Calculated properties

Within r²SCAN + spin-orbit coupling, LiAg2AsSe4 [#82] is found to have a spin-orbit splitting energy Δ0 of the valence band of 0.22 eV, a spin splitting ΔEVB of 18 meV, a k-linear spin-splitting coefficient of the valence band of 0.31 eV Å and a spin splitting ΔCB of 0.00 meV. Within r²SCAN + spin-orbit coupling, chalcopyrite InGaAs2 is found to have a spin-orbit splitting energy Δ0 of the valence band of 0.33 eV, a spin splitting ΔEVB of 0.00 meV and a spin splitting ΔCB of 0.00 meV.